{"compound": "Al2O3/Ge(001) interface with Sb substituting the Ge of a dangling bond backed by two Ge and one O", "system": "0.8 Å into the Ge from interface 1, the upper (001) face of Ge against Al2O3", "method": "HSE06", "remark": "one site in one model; this method missed its lab check", "transition level above valence band of Ge (0/-1) [eV]": 0.58}
{"compound": "H interstitial near the HfO2–Ge(001) interface", "system": "1.2 Å into the Ge from interface 2, the lower (001) face of Ge against HfO2, bonded to 1 O at charge +1, bonded to 1 O at charge -1", "method": "HISS", "remark": "one site in one model; includes a wider rearrangement of the stack; the H stays a proton, with its electrons on the stack's own atoms; its depth differs with its charge; the same calculation in HSE06 missed its lab check", "transition level above valence band of Ge (+1/-1) [eV]": 0.89}
{"compound": "oxygen vacancy with added fluorine near the interface between GeO2 and (001) germanium", "system": "0.4 Å into the amorphous GeO2 from interface 1", "method": "HSE06", "remark": "one site in one model; this method missed its lab check", "transition level above valence band of Ge (+1/-1) [eV]": 0.54}